Calculated properties

compound	space group	case	method	volume [Å³/atom]
NbPd2	Immm	-1.2% biaxial strain in the (001) plane	PBEsol	15.0
ordered HgSnAs₀.₅Sb₁.₅	Amm2	-	PBEsol	32.9